DFT results

| formula | space group | functional | result |
|---|---|---|---|
| Ca3Ni | Cmcm | r2SCAN+rVV10 | mean Bader atomic volume of calcium 22.1 Å3; mean Bader atomic volume of nickel 53.9 Å3 |
| Ca3Pd2Al3 | Pnma | r2SCAN meta-GGA | mean Bader atomic volume of calcium 15.0 Å3; mean Bader atomic volume of palladium 35.9 Å3; mean Bader atomic volume of aluminum 21.5 Å3 |
| Cs4La3USe8 | R-3m, No. 166 | r2SCAN+rVV10 | mean Bader atomic volume of cesium 39.0 Å3; mean Bader atomic volume of lanthanum 22.6 Å3; mean Bader atomic volume of uranium 23.4 Å3; mean Bader atomic volume of selenium 39.9 Å3 |
| NiPd4Pt2 | Cmmm, No. 65 | r2SCAN meta-GGA | mean Bader atomic volume of nickel 10.5 Å3; mean Bader atomic volume of palladium 14.8 Å3; mean Bader atomic volume of platinum 16.5 Å3 |
| BiMgNi2O6 | R3, No. 146 | r2SCAN+U | mean Bader atomic volume of bismuth 12.8 Å3; mean Bader atomic volume of magnesium 4.8 Å3; mean Bader atomic volume of nickel 8.2 Å3; mean Bader atomic volume of oxygen 12.2 Å3 |
| Sr6Ca2La | P-1, No. 2 | r2SCAN meta-GGA | mean Bader atomic volume of strontium 41.1 Å3; mean Bader atomic volume of calcium 50.6 Å3; mean Bader atomic volume of lanthanum 105.0 Å3 |
| Cs3TlSe3 | C2/m | r2SCAN+rVV10 | mean Bader atomic volume of cesium 40.9 Å3; mean Bader atomic volume of thallium 26.1 Å3; mean Bader atomic volume of selenium 44.5 Å3 |
| LaY2Cu | P4/mmm, No. 123 | r2SCAN meta-GGA | mean Bader atomic volume of lanthanum 39.1 Å3; mean Bader atomic volume of yttrium 22.5 Å3; mean Bader atomic volume of copper 28.6 Å3 |
| Sr2VN3 | Cmce | r2SCAN meta-GGA | mean Bader atomic volume of strontium 17.7 Å3; mean Bader atomic volume of vanadium 7.9 Å3; mean Bader atomic volume of nitrogen 17.7 Å3 |
| ScRuZn | I4mm, No. 107 | r2SCAN meta-GGA | mean Bader atomic volume of scandium 10.5 Å3; mean Bader atomic volume of ruthenium 21.6 Å3; mean Bader atomic volume of zinc 15.4 Å3 |
| La2Pt3CuP4 | P-4m2, No. 115 | r2SCAN meta-GGA | mean Bader atomic volume of lanthanum 20.0 Å3; mean Bader atomic volume of platinum 19.8 Å3; mean Bader atomic volume of copper 12.9 Å3; mean Bader atomic volume of phosphorus 16.3 Å3 |
| Zr6BSb2 | P-62m | r2SCAN meta-GGA | mean Bader atomic volume of zirconium 17.8 Å3; mean Bader atomic volume of boron 17.8 Å3; mean Bader atomic volume of antimony 30.4 Å3 |